DFT results

## SiO₂ with the STF topology at 340 K and 6 bar
PBE-D3(BJ) results
framework energy relative to the quartz phase: 10.8 kJ/mol per T